1. germanium-doped cubic BN (space group F-43m), 1.56% B-site substitution, 1.3×10²¹ cm⁻³, neutral dopants arranged periodically, fixed undoped r2SCAN cell, without spin-orbit interaction: HSE06 on r2SCAN geometries (remark: this method missed its lab check) calculated bandgap shift of the undoped host with the same number of added electrons and a uniform compensating background -0.063 eV, electron optical mass in the jellium-doped pure host at equal carrier density 0.400 mₑ, unscreened ωp of the jellium-compensated pristine host at equal electron concentration 2.14 eV